Simulation summary

ωB97X-D3(BJ) gives the product complex of the gas-phase protolysis HfH3(CH3O) + H2 → HfH4 + CH3OH (singlet) a hydrogen–oxygen distance for the bond that the reaction forms of 0.96 Å and a MBO(H–O) for the bond formed during the reaction of 0.95.